Simulation summary

At the PBEsol+DMFT level, hexagonal Ni2SnSb (space group P-6m2) shows a largest lasting moment of a d shell in the paramagnet of 0.068 μB, a largest instantaneous moment of a d shell of 0.965 μB and a mass enhancement of the quasiparticles of 1.230.
At the r²SCAN+D3(BJ)-ATM level, monoclinic CdHgS2 (space group C2) (+2.4% (010) biaxial strain) (remark: doubtful) shows a mean electronic relative permittivity of 7.488 and a long-wavelength refractive index (mean over directions) of 2.736.
According to r²SCANh, AgHg2BS4 (space group I-4) (on the lattice of AgHg2BSe4) has a computed band gap of 0.69 eV.
At the optB88-vdW level, orthorhombic In3Al2P2As3 (space group Imm2) (shear strain of +4.5% between the [100] and [001] directions) shows a computed band gap of 0.38 eV.
According to r²SCAN, Cd6Te3S2Se (space group Cm) has an energy of formation of -0.66 eV per atom.
At the MACE-MPA-0 (machine-learned potential) level, tetragonal YPd6Zn (space group P4/mmm) (remark: without LO-TO splitting) shows a top optical phonon of 182 cm⁻¹.
At the vdW-DF-cx level, trigonal ZrAl2Si2 (space group P-3m1) shows a density of states within about 0.2 eV of the Fermi level of 0.270 states/eV per atom.
At the r²SCAN level, orthorhombic Ta5Co (space group Cmmm) (remark: without LO-TO splitting) shows a top optical phonon of 198 cm⁻¹.